Calculated properties

GGA-PBE run on InGaSSe, two-dimensional structure, uniaxial ΔL/L_0 = +2.4% along the in-plane direction orthogonal to a shortest lattice vector (remark: doubtful) finished: ionization potential (IP) = 6.1 eV
GGA-PBEsol run on W2Se3O, two-dimensional structure (remark: doubtful) finished: ionization potential (IP) = 4.6 eV
rSCAN run on MoO3, sheet, +0.75% biaxial strain in its plane finished: ionization potential (IP) = 9.0 eV
DFT-LDA run on CrPSe4, two-dimensional structure, ε_biax = +6% in plane finished: ionization potential (IP) = 5.5 eV
GGA-PBE run on SnCdS2 (tin cadmium sulfide), two-dimensional structure (remark: doubtful) finished: ionization potential (IP) = 5.7 eV
GGA-PBE run on ZrTiSn2S8 (zirconium titanium tin sulfide), two-dimensional structure, ε_biax = +1% in plane finished: ionization potential (IP) = 6.5 eV
GGA-PBEsol run on HfSn2S4Se2, two-dimensional structure, ε_biax = +2.4% in plane (remark: doubtful) finished: ionization potential (IP) = 6.6 eV
PBE+D3(BJ)+SOC run on InS (indium sulfide), two-dimensional structure finished: ionization potential (IP) = 6.3 eV
DFT-LDA run on SnPtS4 (tin platinum sulfide), two-dimensional structure, ε_biax = +2% in plane finished: ionization potential (IP) = 6.4 eV
LDA+SOC run on Sn3Ge5S4Se4, two-dimensional structure (remark: doubtful) finished: ionization potential (IP) = 4.8 eV
GGA-PBEsol run on InGaS2 (indium gallium sulfide), two-dimensional structure, ε_biax = +1% in plane (remark: doubtful) finished: ionization potential (IP) = 6.1 eV
GGA-PBEsol run on SnS2, sheet finished: ionization potential (IP) = 6.7 eV